- NbSbO5 (Cmc21): PBE (remark: doubtful: it includes the strain energy of another functional's geometry) enthalpy of mixing ΔH_mix from the Cmcm end members Sb2O5 and Nb2O5 16.07 meV per atom
- NbSb3O10 (Cm): r2SCAN (remark: doubtful: it includes the strain energy of another functional's geometry) enthalpy of mixing ΔH_mix from the Cmcm end members Sb2O5 and Nb2O5 7.476 meV per atom